At the HISS level, Cl on O's site in amorphous InGaZnO4 of low density (5.24 g/cm³) (remark: a learned potential made the glass; not checked against measurements) shows a standard deviation over sites of the Fermi level, counted upwards from the conduction band minimum, at which the ion takes two electrons and parts into a neutral O vacancy and a distant ion (charge +1) of 0.26 eV. At the HISS level, F_O in amorphous In-Ga-Zn-O (In:Ga:Zn = 2:3:1) (remark: a learned potential made the glass; not checked against measurements; some of the neutral vacancies are shallow in r2SCAN, and may ionise in a larger cell) shows a standard deviation over sites of the Fermi level, counted upwards from the conduction band minimum, at which the ion takes two electrons and parts into a neutral O vacancy and a distant ion (charge +1) of 0.31 eV.